DFT results

We ran DFT-HSE06 on the Si jump along O–Si(IV)–O around site 30 (160° and 135° Si–O–Si angles) at a rough (001) Si–SiO₂ interface and found that its formation energy relative to the atom in crystalline Si is 4.10 eV.